## Sr3Br5Cl in #10
r2SCAN+rVV10 results
volume: 37 Å³ per atom

## Ca2Au4Zn3Al in P-4m2
r²SCAN results
volume: 20 Å³ per atom